Calculations on Zr2AlSi2 [Immm] with HSE06 yield a calculated band gap of 0.00 eV.

With HSE06, we obtain for DyCd2 [P6/mmm] a calculated band gap of 0.00 eV.

With HSE06, we obtain for CoAs2O6 [P-31m, trigonal] (remark: not the ground state) a calculated band gap of 4.13 eV.

With HSEsol, we obtain for LaNi4Si2(101) [I4/mcm, tetragonal] (12.8 Å thick film) a calculated band gap of 0.00 eV.